Relaxed structures from a DFT study of an ordered monolayer of the carboxylic acid C7HF5O2 (R-COOH → RCOO* + H*, R = pentafluorophenyl, H* on a surface anion) on bare wurtzite ZnO(10-10)

They can include metastable forms, forms that only their symmetry keeps from distorting, and reference structures, such as a clean host or a free molecule. Many lattices were held, and may come from another functional. Learned potentials proposed many of the starting structures, and made any amorphous part.

A slab (14 C, 10 F, 2 H, 28 O and 24 Zn atoms), relaxed in rev-vdW-DF2 with the first 24 atoms held:
78
Lattice="-6.4513 5.1962 0 -3.2257 -5.1962 0 0 0 36" pbc="T T F"
O -4.84 -3.225 1
O -8.066 1.972 1
O -4.84 1.972 1
Zn -8.07 0.163 1.344
Zn -4.844 0.163 1.344
Zn -1.618 0.163 1.344
Zn -3.227 -2.618 1.815
Zn -6.453 2.578 1.815
Zn -3.227 2.578 1.815
O -6.457 -0.655 1.964
O -3.231 -0.655 1.964
O -6.457 4.541 1.964
O -3.223 -3.256 3.765
O -6.449 1.941 3.765
O -3.223 1.941 3.765
Zn -6.452 -0.017 3.878
Zn -3.227 -0.017 3.878
Zn -6.452 5.179 3.878
Zn -4.836 -2.64 4.675
Zn -8.061 2.556 4.675
Zn -4.836 2.556 4.675
O -8.065 -0.666 4.758
O -4.839 -0.666 4.758
O -1.613 -0.666 4.758
O -4.849 -3.249 6.591
Zn -8.073 -0.026 6.639
Zn -4.839 -0.032 6.644
O -4.846 1.95 6.611
O -8.045 1.955 6.595
Zn -1.607 -0.038 6.656
Zn -3.224 -2.624 7.539
O -6.462 -0.675 7.591
O -3.234 -0.634 7.612
Zn -3.228 2.523 7.598
Zn -6.451 2.557 7.607
O -6.437 4.536 7.61
O -3.214 -3.268 9.394
Zn -6.456 -0.009 9.418
Zn -3.148 -0.055 9.53
Zn -0.078 -0.038 9.501
O -3.228 1.948 9.52
O -6.451 1.953 9.534
Zn -4.796 -2.733 10.447
O -8.047 -0.678 10.449
O -4.858 -0.715 10.366
Zn -1.662 -2.574 10.457
O -1.598 -0.67 10.463
Zn -4.841 2.474 10.542
H -5.035 -0.351 11.313
H -8.019 -0.287 11.354
O -8.545 1.667 12.177
O -4.332 -3.094 12.329
O -4.615 2.262 12.461
O -5.572 0.216 12.626
C -3.211 -3.456 12.797
C -5.039 1.241 13.124
F -1.986 0.095 14.04
C -3.193 -3.837 14.244
C -4.86 1.303 14.611
F -7.625 2.577 14.625
F -4.736 3.706 14.669
F -4.951 -1.094 14.839
C -0.985 0.579 14.806
C -2.17 -3.404 15.095
C -4.682 2.514 15.301
C -4.857 0.133 15.393
C -0.978 0.242 16.156
C -8.612 1.485 16.452
F -1.943 -0.549 16.672
C -4.501 2.559 16.68
C -4.693 0.164 16.775
C -3.186 -4.488 16.986
F -7.581 -1.449 17.308
F -7.62 1.927 17.251
C -4.509 1.382 17.424
F -4.66 -0.985 17.48
F -3.189 -4.799 18.291
F -4.343 1.423 18.755

A slab (14 C, 10 F, 2 H, 28 O and 24 Zn atoms), relaxed in rev-vdW-DF2 with the first 24 atoms held:
78
Lattice="-6.4513 5.1962 0 -3.2257 -5.1962 0 0 0 36" pbc="T T F"
O -4.84 -3.225 1
O -8.066 1.972 1
O -4.84 1.972 1
Zn -8.07 0.163 1.344
Zn -4.844 0.163 1.344
Zn -1.618 0.163 1.344
Zn -3.227 -2.618 1.815
Zn -6.453 2.578 1.815
Zn -3.227 2.578 1.815
O -6.457 -0.655 1.964
O -3.231 -0.655 1.964
O -6.457 4.541 1.964
O -3.223 -3.256 3.765
O -6.449 1.941 3.765
O -3.223 1.941 3.765
Zn -6.452 -0.017 3.878
Zn -3.227 -0.017 3.878
Zn -6.452 5.179 3.878
Zn -4.836 -2.64 4.675
Zn -8.061 2.556 4.675
Zn -4.836 2.556 4.675
O -8.065 -0.666 4.758
O -4.839 -0.666 4.758
O -1.613 -0.666 4.758
O -4.82 -3.237 6.608
Zn -8.069 -0.034 6.643
Zn -1.616 -0.022 6.645
O -8.075 1.943 6.58
O -4.844 1.938 6.595
Zn -4.829 -0.05 6.658
Zn -3.201 -2.648 7.613
O -6.466 -0.664 7.593
O -3.205 -0.66 7.62
Zn -6.47 2.539 7.562
Zn -3.227 2.541 7.572
O -6.455 4.535 7.612
O -3.17 -3.275 9.509
Zn -3.298 -0.081 9.528
Zn -6.376 -0.009 9.465
Zn -0.024 -0.027 9.457
O -3.23 1.907 9.462
O -6.524 1.974 9.452
Zn -4.843 -2.582 10.412
O -8.063 -0.708 10.422
O -4.872 -0.677 10.43
Zn -4.861 2.448 10.388
O -1.594 -0.739 10.486
Zn -8.081 2.43 10.698
H -7.94 -0.362 11.338
H -1.644 -0.252 11.348
O -4.828 -3.718 12.092
O -7.129 1.255 12.177
O -5.013 2.056 12.299
O -2.954 -2.518 12.467
C -3.859 -3.306 12.836
C -6.008 1.418 12.766
F -0.89 -0.878 13.531
F -7.809 -0.514 13.977
C -3.864 -3.816 14.248
C -5.849 0.864 14.152
C -0.805 0.024 14.536
F -3.767 2.013 14.564
C -6.801 -0.004 14.716
C -4.786 1.244 14.995
F -3.579 -1.617 15.114
C -3.699 -2.949 15.328
C -0.799 -0.457 15.841
C -6.749 -0.403 16.048
F -7.339 3.413 16.083
C -4.719 0.848 16.328
C -3.708 -3.4 16.645
F -7.697 -1.22 16.558
C -5.712 0.036 16.867
C -0.645 0.434 16.902
F -3.677 1.226 17.097
F -3.578 -2.53 17.666
F -5.656 -0.349 18.149
F -0.64 -0.019 18.165

A slab (14 C, 10 F, 2 H, 28 O and 24 Zn atoms), relaxed in rev-vdW-DF2 with the first 24 atoms held:
78
Lattice="9.677 0 0 0 5.1962 0 0 0 36" pbc="T T F"
O 1.611 1.972 1
O 4.837 1.972 1
O 8.062 1.972 1
Zn 1.607 0.163 1.344
Zn 4.833 0.163 1.344
Zn 8.059 0.163 1.344
Zn 3.224 2.578 1.815
Zn 6.45 2.578 1.815
Zn 9.676 2.578 1.815
O 3.22 4.541 1.964
O 6.446 4.541 1.964
O 9.671 4.541 1.964
O 0.003 1.941 3.765
O 3.228 1.941 3.765
O 6.454 1.941 3.765
Zn -0.001 5.179 3.878
Zn 3.225 5.179 3.878
Zn 6.45 5.179 3.878
Zn 1.616 2.556 4.675
Zn 4.841 2.556 4.675
Zn 8.067 2.556 4.675
O 1.612 4.53 4.758
O 4.838 4.53 4.758
O 8.064 4.53 4.758
O 1.646 1.939 6.587
O 4.84 1.95 6.617
O 8.048 1.944 6.584
Zn 8.055 5.163 6.638
Zn 1.636 5.151 6.654
Zn 4.822 5.16 6.655
Zn 0.012 2.541 7.519
Zn 3.226 2.549 7.62
Zn 6.457 2.541 7.585
O 3.236 4.541 7.644
O 6.45 4.533 7.621
O 9.665 4.526 7.562
O 0.016 1.901 9.377
Zn 0.104 5.128 9.442
O 3.22 1.936 9.527
O 6.494 1.937 9.511
Zn 6.433 5.162 9.471
Zn 3.123 5.144 9.569
O 8.058 4.432 10.432
O 4.836 4.534 10.426
Zn 8.149 2.427 10.46
Zn 4.84 2.489 10.464
Zn 1.573 2.587 10.463
O 1.572 4.497 10.461
H 8.114 4.85 11.326
H 4.824 4.622 11.467
O 8.602 1.395 12.118
O 1.137 1.91 12.299
O 5.028 2.13 12.373
C 0.073 1.368 12.703
O 4.794 4.316 12.955
C 4.923 3.096 13.225
F 8.247 4.143 13.324
C 0.124 0.643 14.015
F 6.554 0.955 14.31
C 9.02 4.709 14.286
C 4.955 2.693 14.672
F 1.679 2.222 14.913
C 0.923 1.113 15.065
C 5.726 1.621 15.137
F 3.403 4.418 15.273
C 9.018 4.095 15.531
C 4.197 3.381 15.628
F 8.267 2.993 15.749
C 0.925 0.523 16.326
C 5.732 1.245 16.477
C 0.131 4.601 16.561
F 6.519 0.223 16.895
C 4.174 3.009 16.969
F 1.685 1.034 17.313
C 4.947 1.932 17.398
F 3.394 3.674 17.846
F 0.132 4 17.76
F 4.94 1.563 18.689

A slab (7 C, 5 F, 1 H, 18 O and 16 Zn atoms), relaxed in rev-vdW-DF2 with the first 16 atoms held:
47
Lattice="-3.2257 5.1962 0 -3.2257 -5.1962 0 0 0 36" pbc="T T F"
O -4.84 1.972 1
O -1.615 1.972 1
Zn -4.844 0.163 1.344
Zn -1.618 0.163 1.344
Zn -3.227 -2.618 1.815
Zn -3.227 2.578 1.815
O -3.231 -0.655 1.964
O -3.231 4.541 1.964
O -3.223 -3.255 3.765
O -3.223 1.941 3.765
Zn -3.227 -0.017 3.878
Zn -3.227 5.179 3.878
Zn -4.836 2.556 4.675
Zn -1.61 2.556 4.675
O -4.839 -0.666 4.758
O -1.613 -0.666 4.758
Zn -4.837 -0.028 6.648
Zn -1.606 -0.039 6.648
O -1.629 1.945 6.599
O -4.834 1.954 6.597
Zn -3.231 -2.62 7.54
O -3.229 -0.63 7.62
Zn -3.234 2.526 7.615
O -3.213 4.514 7.588
O -3.249 -3.263 9.406
Zn -3.109 -0.038 9.52
Zn -0.083 -0.046 9.457
O -3.253 1.947 9.558
O -4.833 -0.658 10.412
Zn -1.6 2.519 10.421
Zn -1.693 -2.605 10.485
O -1.577 -0.702 10.458
H -4.865 -0.252 11.311
O -5.432 1.476 12.147
O -4.382 -3.07 12.313
C -3.379 -3.767 12.662
F -2.608 -0.04 13.033
C -0.375 0.45 13.775
C -1.596 -0.236 13.897
C -5.842 0.174 14.737
F -4.665 0.834 14.728
C -1.808 -1.173 14.905
F -2.978 -1.844 14.972
C -4.04 3.778 15.849
C -2.827 4.463 15.772
F -5.109 -0.938 16.711
F -4.254 2.898 16.841

A slab (7 C, 5 F, 1 H, 18 O and 16 Zn atoms), relaxed in rev-vdW-DF2 with the first 16 atoms held:
47
Lattice="6.4513 0 0 0 5.1962 0 0 0 36" pbc="T T F"
O 1.611 1.972 1
O 4.837 1.972 1
Zn 1.607 0.163 1.344
Zn 4.833 0.163 1.344
Zn 3.224 2.578 1.815
Zn 6.45 2.578 1.815
O 3.22 4.541 1.964
O 6.446 4.541 1.964
O 0.003 1.941 3.765
O 3.228 1.941 3.765
Zn 3.225 5.179 3.878
Zn 6.45 5.179 3.878
Zn 1.616 2.556 4.675
Zn 4.841 2.556 4.675
O 1.612 4.53 4.758
O 4.838 4.53 4.758
O 1.64 1.949 6.594
O 4.81 1.943 6.599
Zn 1.633 5.164 6.649
Zn 4.826 5.154 6.65
Zn 0.001 2.546 7.522
Zn 3.223 2.544 7.631
O 0.011 4.532 7.569
O 3.221 4.536 7.638
O 6.447 1.918 9.393
Zn 6.366 5.14 9.447
Zn 3.338 5.15 9.531
O 3.214 1.939 9.564
Zn 4.882 2.617 10.439
O 1.618 4.456 10.424
Zn 1.551 2.449 10.467
O 4.874 4.528 10.47
H 1.602 4.874 11.318
O 1.097 1.423 12.149
O 5.345 1.952 12.278
C 6.36 1.291 12.631
F 1.872 4.419 13.361
C 6.171 0.264 13.711
C 0.689 4.487 14.022
F 3.988 1.102 14.294
C 4.973 0.2 14.453
C 0.485 3.507 14.988
F 1.429 2.576 15.234
C 4.754 4.423 15.425
C 5.734 3.471 15.691
F 3.602 4.411 16.124
F 5.524 2.521 16.618

A slab (7 C, 5 F, 1 H, 18 O and 16 Zn atoms), relaxed in rev-vdW-DF2 with the first 16 atoms held:
47
Lattice="-3.2257 5.1962 0 -3.2257 -5.1962 0 0 0 36" pbc="T T F"
O -4.84 1.972 1
O -1.615 1.972 1
Zn -4.844 0.163 1.344
Zn -1.618 0.163 1.344
Zn -3.227 -2.618 1.815
Zn -3.227 2.578 1.815
O -3.231 -0.655 1.964
O -3.231 4.541 1.964
O -3.223 -3.255 3.765
O -3.223 1.941 3.765
Zn -3.227 -0.017 3.878
Zn -3.227 5.179 3.878
Zn -4.836 2.556 4.675
Zn -1.61 2.556 4.675
O -4.839 -0.666 4.758
O -1.613 -0.666 4.758
Zn -4.843 -0.027 6.649
O -1.63 1.942 6.594
O -4.832 1.954 6.593
Zn -1.603 -0.042 6.652
Zn -3.232 -2.621 7.53
O -3.232 -0.632 7.616
Zn -3.232 2.528 7.61
O -3.214 4.514 7.599
O -3.231 -3.273 9.388
Zn -0.082 -0.052 9.476
Zn -3.124 -0.038 9.512
O -3.239 1.948 9.548
O -4.832 -0.689 10.421
Zn -1.576 2.482 10.427
Zn -1.677 -2.588 10.453
O -1.595 -0.681 10.475
H -4.832 -0.293 11.323
O -5.362 1.541 12.124
O -4.354 -3.185 12.295
C -3.282 -3.741 12.687
F -4.42 -0.381 13.604
C -3.36 -4.565 13.938
C -5.528 -0.2 14.357
F -2.349 1.412 14.49
C -1.264 0.67 14.781
C -5.567 -0.91 15.553
F -4.524 -1.681 15.922
C -1.314 -0.03 15.983
C -3.464 4.371 16.373
F -2.394 0.076 16.782
F -3.512 3.688 17.527

A slab (14 C, 10 F, 2 H, 44 O and 40 Zn atoms), relaxed in rev-vdW-DF2 with the first 40 atoms held:
110
Lattice="-12.9026 5.1962 0 -3.2257 -5.1962 0 0 0 36" pbc="T T F"
O -8.066 -3.225 1
O -4.84 -3.225 1
O -14.517 1.971 1
O -11.291 1.972 1
O -8.066 1.972 1
Zn -14.521 0.163 1.344
Zn -11.295 0.163 1.344
Zn -8.07 0.163 1.344
Zn -4.844 0.163 1.344
Zn -1.618 0.163 1.344
Zn -6.453 -2.618 1.815
Zn -3.227 -2.618 1.815
Zn -12.904 2.578 1.815
Zn -9.678 2.578 1.815
Zn -6.453 2.578 1.815
O -12.908 -0.656 1.964
O -9.682 -0.656 1.964
O -6.457 -0.656 1.964
O -3.231 -0.656 1.964
O -12.908 4.541 1.964
O -6.449 -3.256 3.765
O -3.223 -3.256 3.765
O -12.9 1.941 3.765
O -9.674 1.941 3.765
O -6.449 1.941 3.765
Zn -12.903 -0.017 3.878
Zn -9.678 -0.017 3.878
Zn -6.452 -0.017 3.878
Zn -3.227 -0.017 3.878
Zn -12.903 5.179 3.878
Zn -8.061 -2.64 4.675
Zn -4.836 -2.64 4.675
Zn -14.513 2.556 4.675
Zn -11.287 2.556 4.675
Zn -8.061 2.556 4.675
O -11.29 -0.666 4.758
O -8.065 -0.666 4.758
O -4.839 -0.666 4.758
O -1.613 -0.666 4.758
O -11.29 4.53 4.758
O -4.806 -3.255 6.598
O -8.049 -3.249 6.586
Zn -14.52 -0.015 6.645
Zn -4.825 -0.035 6.648
Zn -1.622 -0.041 6.649
O -11.3 1.935 6.583
O -14.529 1.963 6.602
O -8.044 1.957 6.614
Zn -11.278 -0.055 6.658
Zn -8.072 -0.034 6.658
Zn -6.428 -2.638 7.546
Zn -9.692 2.528 7.543
Zn -12.91 2.598 7.529
Zn -3.221 -2.678 7.649
O -12.917 -0.681 7.578
O -6.439 -0.651 7.586
O -3.23 -0.69 7.599
O -9.675 -0.638 7.641
Zn -6.407 2.574 7.571
O -12.898 4.584 7.629
O -6.42 -3.292 9.403
Zn -12.811 0.02 9.419
O -12.894 1.981 9.402
Zn -3.144 -0.077 9.477
Zn -6.551 -0.05 9.471
Zn -0.124 -0.032 9.536
O -9.689 1.948 9.489
O -6.391 1.925 9.497
O -3.212 -3.241 9.604
Zn -9.651 -0.061 9.627
Zn -8.029 2.716 10.12
Zn -7.98 -2.574 10.449
O -4.852 -0.708 10.402
O -14.496 -0.618 10.378
O -11.323 -0.636 10.448
Zn -11.3 2.577 10.377
Zn -4.884 -2.717 10.491
O -8.045 -0.682 10.46
O -1.641 -0.696 10.505
Zn -14.44 2.592 10.534
H -14.45 -0.215 11.281
H -4.867 -0.219 11.262
O -4.398 1.424 12.034
O -13.869 1.396 12.134
O -11.793 2.28 12.272
O -5.454 -3.191 12.353
C -12.651 1.382 12.549
C -3.248 1.28 12.585
F -9.867 0.618 12.809
C -12.184 0.207 13.346
C -10.821 -0.152 13.368
F -0.724 0.122 13.362
C -3.118 0.121 13.521
C -1.858 -0.438 13.812
F -9.076 -1.673 13.91
C -10.384 -1.346 13.935
F -5.495 -0.09 13.856
C -13.074 -0.676 13.979
C -4.241 -0.547 14.051
F -14.385 -0.39 14.058
C -8.078 2.982 14.525
C -1.727 -1.608 14.558
C -9.428 3.327 14.561
C -4.122 -1.711 14.804
F -13.413 3.07 14.816
C -2.862 -2.25 15.049
F -7.664 1.831 15.078
F -10.312 2.512 15.17
F -5.215 -2.319 15.305
F -2.74 -3.377 15.768

A slab (14 C, 10 F, 2 H, 44 O and 40 Zn atoms), relaxed in rev-vdW-DF2 with the first 40 atoms held:
110
Lattice="3.2257 10.3924 0 -6.4513 5.1962 0 0 0 36" pbc="T T F"
O -1.615 1.972 1
O -4.84 7.168 1
O -1.615 7.168 1
O 1.611 7.168 1
O -1.615 12.364 1
Zn -4.844 5.359 1.344
Zn -1.618 5.359 1.344
Zn 1.607 5.359 1.344
Zn -1.618 10.555 1.344
Zn 1.607 10.555 1.344
Zn -0.001 2.578 1.815
Zn -3.227 7.774 1.815
Zn -0.001 7.774 1.815
Zn -3.227 12.97 1.815
Zn -0.001 12.97 1.815
O -3.231 4.541 1.964
O -0.005 4.541 1.964
O -3.231 9.737 1.964
O -0.005 9.737 1.964
O -3.231 14.933 1.964
O 0.003 1.941 3.765
O -3.223 7.137 3.765
O 0.003 7.137 3.765
O -3.223 12.333 3.765
O 0.003 12.333 3.765
Zn -3.227 5.179 3.878
Zn -0.001 5.179 3.878
Zn -3.227 10.376 3.878
Zn -0.001 10.376 3.878
Zn -3.227 15.572 3.878
Zn -1.61 2.556 4.675
Zn -4.836 7.752 4.675
Zn -1.61 7.752 4.675
Zn 1.616 7.752 4.675
Zn -1.61 12.948 4.675
O -4.839 4.53 4.758
O -1.613 4.53 4.758
O -4.839 9.726 4.758
O -1.613 9.726 4.758
O 1.612 9.726 4.758
O -1.597 1.951 6.617
Zn -4.832 5.162 6.643
Zn 1.579 5.183 6.645
O -4.834 7.142 6.585
O -1.569 7.139 6.606
O 1.57 7.158 6.598
O -1.627 12.327 6.581
Zn -1.591 5.156 6.654
Zn -1.599 10.339 6.662
Zn 1.586 10.347 6.658
Zn -3.204 7.759 7.52
Zn -0.023 12.912 7.549
Zn -3.25 12.954 7.529
Zn 0.033 2.56 7.57
O -3.222 4.511 7.577
O -3.256 9.737 7.558
O -0.004 9.747 7.65
O -3.22 14.944 7.582
O 0.006 4.546 7.669
Zn 0.006 7.761 7.673
Zn -3.135 5.19 9.432
O -3.2 7.151 9.398
Zn -3.172 10.36 9.424
O -3.268 12.333 9.398
O 0.058 1.918 9.509
Zn 3.094 10.315 9.471
O -0.034 12.304 9.484
Zn -0.09 5.203 9.571
O 0.01 7.16 9.611
Zn -0.003 10.277 9.644
Zn -1.611 2.657 10.129
O -4.831 4.523 10.338
Zn -1.661 12.897 10.364
O -1.655 4.5 10.455
Zn -4.765 7.678 10.468
Zn -1.649 7.883 10.453
O -4.851 9.668 10.463
O 1.622 9.705 10.495
O -1.677 9.792 10.455
Zn 1.674 7.8 10.564
H -4.847 4.912 11.246
H -4.755 10.13 11.335
O -4.356 6.603 12.109
O -4.228 11.749 12.132
O -2.177 7.207 12.29
O -2.185 12.706 12.278
C -3.157 6.456 12.564
C -3.03 11.806 12.59
F -0.277 10.97 12.782
F -0.561 5.255 12.948
C -2.918 5.265 13.434
C -1.638 4.676 13.503
C -1.211 10.324 13.509
C -2.563 10.719 13.503
F -0.211 2.873 14.112
C -1.43 3.449 14.127
C -3.963 4.591 14.094
F -5.214 5.088 14.111
F 0.518 8.835 14.17
C -0.768 9.229 14.243
C -3.435 9.992 14.328
F -4.73 10.348 14.44
C -2.491 2.805 14.762
C -3.756 3.387 14.761
C -1.667 8.517 15.032
C -3.004 8.908 15.087
F 0.931 12.019 15.377
F -1.551 13.159 15.386
F -1.251 7.444 15.727
F -3.869 8.227 15.867

A slab (14 C, 10 F, 2 H, 44 O and 40 Zn atoms), relaxed in rev-vdW-DF2 with the first 40 atoms held:
110
Lattice="3.2257 10.3924 0 -6.4513 5.1962 0 0 0 36" pbc="T T F"
O -1.615 1.972 1
O -4.84 7.168 1
O -1.615 7.168 1
O 1.611 7.168 1
O -1.615 12.364 1
Zn -4.844 5.359 1.344
Zn -1.618 5.359 1.344
Zn 1.607 5.359 1.344
Zn -1.618 10.555 1.344
Zn 1.607 10.555 1.344
Zn -0.001 2.578 1.815
Zn -3.227 7.774 1.815
Zn -0.001 7.774 1.815
Zn -3.227 12.97 1.815
Zn -0.001 12.97 1.815
O -3.231 4.541 1.964
O -0.005 4.541 1.964
O -3.231 9.737 1.964
O -0.005 9.737 1.964
O -3.231 14.933 1.964
O 0.003 1.941 3.765
O -3.223 7.137 3.765
O 0.003 7.137 3.765
O -3.223 12.333 3.765
O 0.003 12.333 3.765
Zn -3.227 5.179 3.878
Zn -0.001 5.179 3.878
Zn -3.227 10.376 3.878
Zn -0.001 10.376 3.878
Zn -3.227 15.572 3.878
Zn -1.61 2.556 4.675
Zn -4.836 7.752 4.675
Zn -1.61 7.752 4.675
Zn 1.616 7.752 4.675
Zn -1.61 12.948 4.675
O -4.839 4.53 4.758
O -1.613 4.53 4.758
O -4.839 9.726 4.758
O -1.613 9.726 4.758
O 1.612 9.726 4.758
O -1.601 1.952 6.612
Zn -4.824 5.16 6.649
Zn 1.578 5.182 6.646
O -4.833 7.139 6.582
O -1.568 7.136 6.6
O 1.567 7.157 6.595
O -1.619 12.328 6.579
Zn -1.601 5.154 6.656
Zn -1.594 10.34 6.661
Zn 1.585 10.349 6.659
Zn -3.201 7.755 7.514
Zn -3.248 12.958 7.513
Zn 0.03 2.559 7.561
O -3.223 4.513 7.604
O -3.252 9.732 7.55
Zn -0.019 12.914 7.555
O -3.218 14.946 7.58
O 0 4.545 7.662
Zn 0.003 7.764 7.669
O -0.003 9.749 7.654
O -3.191 7.145 9.388
Zn -3.159 10.356 9.415
O -3.257 12.33 9.374
O 0.05 1.914 9.494
Zn -3.128 5.187 9.471
Zn 3.093 10.315 9.468
O -0.018 12.304 9.485
Zn -0.102 5.21 9.558
O 0.005 7.166 9.604
Zn -0.001 10.275 9.654
Zn -1.604 2.671 10.142
O -4.839 4.513 10.365
Zn -4.767 7.69 10.421
O -4.854 9.676 10.416
Zn -1.658 12.879 10.357
O -1.639 4.509 10.5
Zn 1.683 7.791 10.534
Zn -1.653 7.875 10.474
O 1.627 9.698 10.501
O -1.676 9.787 10.466
H -4.901 4.873 11.279
H -4.778 10.122 11.297
O -4.392 6.738 12.125
O -4.22 11.736 12.079
O -2.104 12.512 12.25
O -2.159 7.115 12.27
C -3.024 11.685 12.545
C -3.219 6.516 12.608
F -5.467 4.861 13.51
C -2.682 10.586 13.502
F -0.334 11.149 13.524
C -3.127 5.439 13.645
F -4.926 9.722 13.588
C -1.359 10.386 13.949
C -4.236 4.654 14.024
F -0.785 5.831 14.023
C -3.642 9.688 14.004
C -1.899 5.119 14.261
C -4.127 3.606 14.932
C -3.33 8.7 14.932
C -1.026 9.388 14.862
C -1.776 4.069 15.169
F 0.249 9.233 15.263
F -1.982 13.263 15.264
F -4.284 7.861 15.386
C -2.017 8.551 15.367
C -2.892 3.304 15.499
F -0.589 3.796 15.739
F -1.707 7.589 16.254
F -2.782 2.285 16.366
